{"compound": "Cr4N", "space_group": "Cmmm", "method": "WC", "density of states within about 0.2 eV of the Fermi level [states/eV per atom]": 1.112}
{"compound": "In2AlAs3", "space_group": "Cm", "method": "vdW-DF3-opt1", "density of states within about 0.2 eV of the Fermi level [states/eV per atom]": 0.401}